Q: What does transition-state theory on r2SCAN+rVV10 give for the reaction Ru(cymene)(chd·H)* + H2 → RuH(cymene)* + chd·H2 on amorphous HfO2 with 6.7 OH per nm², carrying the product of O-H* + Ru(cymene)(chd) → O-Ru(cymene)(chd·H)* (1.19 nm² cell, gas at 10 Pa) (remark: not checked against measurements; a lower path may exist; an unconfirmed saddle; one patch of a glass that a learned potential made; with estimated vibrations)?
A: The log10 of the net rate per site in s⁻¹, ignoring competing reactions (150 °C) is -10.8, the log10 of the net rate per site in s⁻¹, ignoring competing reactions (250 °C) is -7.9, the log10 of the net rate per site in s⁻¹, ignoring competing reactions (350 °C) is -6.2 and the log10 of the net rate per site in s⁻¹, ignoring competing reactions (450 °C) is -4.9.